Computed values

aqueous oxidation of the Si-H bond of SiH-H on an edge of a ten-atom cage cut from silicon and capped with H, as on a (100) face (a cluster model of silicon) by peracetic acid, microsolvated by 3 additional H2O, c(etchant) = 1 mol/L, oxidation in multiple steps by B3LYP-D4/C-PCM (remark: this method missed its lab check) => Gibbs energy rise at 25 °C (between the two points that set ωB97M-V's barrier) 125.8 kJ/mol
a free-standing (101) film of 3 cation layers cut from tetragonal (P42/nmc) HfO2, indexed on a 3.6 × 3.6 × 5.2 Å cell, with 4 × (O replaced by 2 F) on each face per 45 Å² cell by HSE06 on r²SCAN+rVV10 geometries (remark: not checked against measurements; it may have no barrier to the lower form; only metastable) => surface energy (mean of both faces, relative to the crystal and free HF and H2O at 0 K) -0.56 J/m², energy relative to the bulk monoclinic (P21/c) phase and free HF and H2O at 0 K -103.8 meV per cation, energy change from the bare film (per O replaced by 2 F, taking up HF and giving off H2O, negative if favorable) -1.218 eV, magnitude of the difference between its faces' vacuum levels 0.00 eV, change in ionisation energy from the bare film (from the bulk band edge, mean of both faces) 3.10 eV
4H-SiC (P63mc), Al on Si's site next to interstitial O, 4H polytype, charge 0, spin 1/2, on the quasi-cubic site of Si, about Cs symmetry, nucleus: Si with 4 C at 1.82 to 1.88 Å, 1.82 Å from the atom with the most spin, mean of 2 alike by PBEsol on HSE06 geometries (remark: the isotropic part lacks core polarization) => isotropic ²⁹Si hyperfine coupling a 22.8 MHz, axial ²⁹Si hyperfine coupling b (A∥ = a + 2b) 0.64 MHz
single Li atom on freestanding pristine monolayer MoSe₂ in the 1H phase, TS for passing through the sheet by r²SCAN+rVV10 => distance from the sheet's mid-plane 0.43 Å, Bader charge of Li 0.80 e, Hirshfeld moment of Li 0.03 μB, net spin moment 1 μB, shortest Li-Mo distance 2.27 Å, shortest Li-Se distance 2.28 Å
amorphous gallium-zinc oxide (1:1 Ga:Zn), Zn atom (neighbours O at 1.92, 1.98, 1.99 and 2.05 Å; H at 1.79 Å; nearest metal Ga at 2.96 Å; 1.79 Å from the defect) at interstitial H (charge 0; as H on metal; nearest metals Zn at 1.8 Å, Zn at 1.9 Å, Zn at 2.2 Å, Zn at 2.6 Å and Zn at 2.8 Å) by LAK on r²SCAN geometries (remark: a learned potential made the glass; the structure isn't a minimum in HSE06; this form is never the stable one in HSE06) => net s spin on the atom (in its PAW sphere) -0.010 electrons, net p spin on the atom (in its PAW sphere) -0.003 electrons, net d spin on the atom (in its PAW sphere) 0.089 electrons
gaseous TeOF, name: fluorooxotellurium by ωB97X-D3(BJ) => zero-point energy 0.110 eV
amorphous InGaZnO₄ (a-InGaZnO₄), In atom (bonded to 5 O; 2.78 Å from the defect) at interstitial H (charge -1; as a hydroxyl; nearest metals Ga at 2.3 Å, In at 2.8 Å, In at 2.9 Å, In at 3.2 Å and In at 3.3 Å) by r2SCAN (remark: not checked against measurements; a learned potential made the glass; it may ionize in a larger cell; metals trap two of the electrons, and in HSE06 such forms are almost never as stable as charge +1; without the cell's charged background, about 0.2 eV higher per unit of positive charge; with the core hole its sign may differ) => initial-state In 1s binding-energy shift (relative to its element's mean in the defect-free film) -0.08 eV, initial-state In 1s binding-energy shift (relative to the same atom without the defect) 0.12 eV
gaseous GeFCl2⁻, singlet, anion of: dichlorofluorogermyl radical by ωB97X-D3(BJ) => Hirshfeld charge on the Ge atom 0.09 e, Hirshfeld charge on the F atom -0.34 e, Hirshfeld charge on each Cl atom -0.38 e
aqueous conversion of [CeF3(OH)(H2O)2]⁻ (trigonal prismatic, doublet) to [CeF3(OH)(H2O)3]⁻ (capped octahedral, doublet), balancing H2O in the liquid state by ωB97M-V/SMD//B3LYP-D4 with 12 explicit outer waters and a learned potential's vibrations (remark: not checked against measurements; unsure by about 10 kJ/mol) => standard Gibbs energy change at 25 °C 1.0 kJ/mol
β-MgAgSb (P4/nmm), r2SCAN structure by PBEsol + Boltzmann transport with a constant mean free path (remark: the same calculation in r2SCAN missed its lab check) => ordinary weak-field Hall coefficient at 295 K (negative if electron-like) (field along a) 6.29 ×10⁻¹⁰ m³/C, ordinary weak-field Hall coefficient at 295 K (negative if electron-like) (field along c) -1.88 ×10⁻¹⁰ m³/C, ordinary weak-field Hall coefficient at 295 K (negative if electron-like) (averaged over directions) 3.57 ×10⁻¹⁰ m³/C
antipolar orthorhombic (Pbca) HfO2 with Zr on 25% of the cation sites, with the dopants filling adjacent cation planes in turn, normal to the polar phase's c axis, variable-cell relaxation to zero stress, Hf₂₄Zr₈O₆₄ supercell by LDA => shortest edge of the pseudocubic cell 4.958 Å, middle edge of the pseudocubic cell 5.009 Å, longest edge of the pseudocubic cell 5.185 Å
[Ga(C₆H₅O₂)(H₂O)₄]²⁺ in aqueous solution, octahedral, singlet, ligand bound by 1 phenolic O and 1 phenolic OH, protonated at coordinated phenolic O; ligand, in any protonation state: catecholate by ωB97M-V/SMD//B3LYP-D4 with no outer waters => intrinsic atomic orbital charge on Ga 1.39 e, intrinsic atomic orbital charge on the catecholate ligand -0.38 e, mean intrinsic atomic orbital charge per water ligand 0.25 e, intrinsic atomic orbital charge on the most positive H 0.458 e
Rh–Sb pair (neutral atoms, isolated), lowest electronic state found, head-on collision, vs. center-of-mass energy by scalar-relativistic ωB97M-V (remark: not checked against measurements) => distance of closest approach (at 1000 eV) 0.712 Å, distance of closest approach (at 3000 eV) 0.514 Å
CH₄ adsorbed on the Si-terminated TiSi(210) surface (b < c < a) by detailed balance with unit sticking on optB88-vdW//rev-vdW-DF2 (remark: the same calculation in rev-vdW-DF2 missed its lab check on binding energies) => log10 of the desorption rate constant in s⁻¹ (200 °C) 11.7, log10 of the desorption rate constant in s⁻¹ (300 °C) 12.1, log10 of the desorption rate constant in s⁻¹ (400 °C) 12.3
dissociation of rearranged CoS₂⁺ into CoS and S⁺ in the gas phase by ωB97M-V//ωB97X-D3(BJ) (remark: not checked against measurements; a ground state's spin is unsure) => dissociation energy at 0 K 6.08 eV
trigonal Al₃Ni₂ (P3̄m1, trigonal), carbon diffusing interstitially by PBEsol on rescaled r²SCAN geometries (remark: not checked against measurements) => migration barrier for diffusion within the (001) plane (without zero-point energy) 0.42 eV, migration barrier for diffusion within the (001) plane (with zero-point energy from r2SCAN) 0.39 eV
Na–Sr pair (neutral atoms, isolated), most stable electronic state found within the spin-unrestricted approach by scalar-relativistic MP2 (remark: unlike r2SCAN's) => net number of unpaired spins (0.8 Å apart) 1
oxygen vacancy in amorphous In–Ga–Zn–O (In:Ga:Zn = 10:1:1), 4 sites averaged, 2 In and 1 Ga around the O site, EF at the conduction band minimum, chemical potential referenced to ½O₂ by HSE06 (remark: a learned potential made the glass; not checked against measurements; some of its traps are shallow in r2SCAN, and may ionise in a larger cell) => formation energy (charge 0) 3.37 eV
L12 Al3Sc(111) / 4 atomic planes of hcp Ti(0001) / L12 Al3Sc(111) junction, aligned leads, parallel close-packed directions, layers given bottom to top with 1, 4 and 1 surface cells, strained no more than 1% by r2SCAN (remark: an idealized interface) => interlayer spacing (between the Ti and the upper Al3Sc) 2.37 Å, shortest Ti-Al distance (between the Ti and the upper Al3Sc) 2.79 Å, shortest Ti-Sc distance (between the Ti and the upper Al3Sc) 3.02 Å
non-crystalline Ta₂O₅, one Ar atom, at rest in the deepest energy well of a single cell, centered 3.22 Å from the closest atom of the undisturbed matrix, with a closest contact of 3.23 Å between Ar and O by r²SCAN+rVV10 (remark: a learned potential made the glass) => harmonic wavenumber of the guest with the glass held still (highest mode) 90 cm-1, harmonic wavenumber of the guest with the glass held still (2nd highest mode) 70 cm-1, harmonic wavenumber of the guest with the glass held still (3rd highest mode) 60 cm-1
tetragonal Si₂W (I4/mmm, tetragonal), sodium diffusing interstitially by PBEsol on r²SCAN geometries (remark: not checked against measurements; may not be converged with the cell's size) => solution energy at the highest saddle (against bulk Na) 10.51 eV
wurtzite GaN (P63mc), interstitial Pd by DD-RSH-CAM (remark: a lower state may be missing; a further charge may be stable; a charge may not be stable; this method missed its lab check) => highest stable charge 3 e
Pca21 ZrO₂(001) capacitor with LaO-terminated LaNiO₃(001) electrodes under short-circuit boundary conditions, 8 cation planes thick, cubic perovskite LaNiO3 strained to fit the film, abrupt single-domain model, polarization counted from cubic fluorite by RPBE on r²SCAN+rVV10 geometries (remark: not checked against measurements; the electrode is strained by up to 5.7%; an electrode reconstructed) => out-of-plane electric field in the film (negative if it opposes the polarization) -1.6 MV/cm
Cl-transfer step from adsorbed Al(CH₃)Cl₂ to the Mo(110) surface, Al(CH₃)Cl₂* → Al(CH₃)Cl* + Cl* by harmonic transition-state theory on rev-vdW-DF2 (remark: this method missed its lab check on barriers; a pose with a barely broken bond is lower; no saddle, as the path falls straight to the products; a reactant or product has no intact minimum; further bonds break past the saddle) => log10 of the backward rate constant in s⁻¹ (300 °C, per site at unit coverages) 13.1